formula	system	method	remark	surface density of contacts between the film's N and the electrode's Ni [per nm²]	smallest interatomic separation between film-side N and electrode-side Ni [Å]	average length of interfacial contacts between N atoms of the film and Ni atoms of the electrode [Å]	surface density of contacts between the film's Al and the electrode's Ni [per nm²]	smallest interatomic separation between film-side Al and electrode-side Ni [Å]	average length of interfacial contacts between Al atoms of the film and Ni atoms of the electrode [Å]
wurtzite AlN(0001) film sandwiched between Ni-terminated NiAl(001) electrodes under short-circuit conditions	8 cation planes thick, CsCl-type NiAl strained to fit the film, abrupt single-domain model, at the interface that the polarization points away from	r2SCAN+rVV10	not checked against measurements; the electrode is strained by up to 6.0%	13.7	1.90	1.99	15.4	2.55	2.77
wurtzite AlN(0001) film sandwiched between Ni-terminated NiSi$_{2}$(001) electrodes under short-circuit conditions	8 cation planes thick, fluorite-type NiSi2 strained to fit the film, abrupt single-domain model, at the interface that the polarization points toward	r2SCAN+rVV10	not checked against measurements; an electrode reconstructed	4.0	2.20	2.23	20.0	2.34	2.55